DFT results

Calculations on hexagonal Ni-In-Sn compound Ni2InSn in P-6m2 with r2SCAN+rVV10 (remark: doubtful) yield a ΔH_mix relative to NiSn (P63/mmc) and NiIn (P63/mmc) of -5.554 meV atom⁻¹.
Calculations on tetragonal Mo-Au compound Mo3Au2 in I4/mmm with PET-OMAD-S (machine-learned potential) yield an E_f of 0.14 eV per atom.